| formula | symmetry | case | theory | remark | result |
|---|---|---|---|---|---|
| CdSiP2 | I-42d | Bi substituting for Cd, 1 in 10 | r2SCAN+rVV10 | - | substitution energy 2.5 eV |
| CsRb4F5 | C2/m | (010) surface, 6.0 Å film | HSE | - | computed band gap 5.6 eV |
| Pt₂AgSe₄ | I4₁/amd, #141 | N-on-Se substitution, 1 out of 16 | r²SCAN | - | density of states within about 0.4 eV of the Fermi level 0.407 states/eV per atom |
| Fr₂Na₃I₅ | C2/m, #12 | Mg-on-Na substitution (6-fold site), 1 out of 9 | r2SCAN+D3(BJ) | doubtful: it includes the strain energy of another functional's geometry | substitution energy 2.5 eV |
| RbSrCl₂Br (100) surface | P4/mbm, #127 | d_slab = 7.6 Å | sX-LDA | - | electron affinity 2.3 eV |
| TaNi₄Ga (100) surface | C2/m, #12 | d_slab = 8.5 Å | vdW-DF3-opt1 | - | density of states within about 0.2 eV of the Fermi level 0.661 states/eV per atom |
| Pt₅Au₄ (100) surface | I4/mmm, #139 | d_slab = 8.5 Å | r²SCAN | - | mean distance to the nearest neighbour 2.730 Å; distance between the film's outermost nuclei 7.291 Å; shortest distance between two atoms 2.650 Å |
| Mn₆Ga₅ | P6₃/mmc, #194 | neutral vacant Ga site (next to 2 Ga and 6 Mn), 44-atom host supercell | PBEsol+DMFT | - | largest lasting moment of a d shell in the paramagnet 3.252 μB; largest instantaneous moment of a d shell 3.473 μB |
| Sr₃Au₂ | R-3, #148 | Ag-on-Au substitution, 1 out of 12 | HSE | - | substitution energy 1.0 eV |
| LaYGeSe | R3m, #160 | neutral vacant Se site, 28-atom host supercell, chemical potentials taken from the elemental phases | HSE | doubtful: it includes the strain energy of another functional's geometry | defect formation energy 4.8 eV |
| Rb₂Pd₃S₄ (010) surface | Fddd, #70 | d_slab = 8.0 Å | GGA-PBEsol | - | work function 4.4 eV |
| LaBiO₃ | R-3, #148 | - | MS0 | doubtful: it includes the strain energy of another functional's geometry | energy of formation -2.4 eV/atom |
| Au₅Zn₂ (001) surface | C2/c, #15 | d_slab = 3.7 Å | HSE12 | - | density of states within about 0.2 eV of the Fermi level 0.203 states/eV per atom |
| Cu₃SbS₄ | Pmn2₁, #31 | Na-on-Sb substitution, 1 out of 4 | GGA-PBEsol | - | density of states within about 0.4 eV of the Fermi level 0.506 states/eV per atom |
| CsCl-type LuCd (110) surface | Pm-3m, #221 | d_slab = 7.7 Å | GGA-PBEsol | - | surface energy 1.2 J/m2 |
| Mo₂As₂P | Imm2, #44 | - | PET-MAD-S 1.6 (machine-learned potential) | - | energy of formation -0.3 eV/atom |